Computed values

| formula | symmetry | theory | result |
|---|---|---|---|
| Ag2F6PdZn | #14 | r2SCAN | mean atoms-in-molecules (AIM) basin volume for Ag 18.3 Å3; mean atoms-in-molecules (AIM) basin volume for Zn 8.4 Å3; mean atoms-in-molecules (AIM) basin volume for Pd 15.6 Å3; mean atoms-in-molecules (AIM) basin volume for F 12.2 Å3 |
| Eu2Pt3Si5 | #72 | r2SCAN | Pt–Si nearest-neighbor distance 2.41 Å; Eu–Si nearest-neighbor distance 3.04 Å |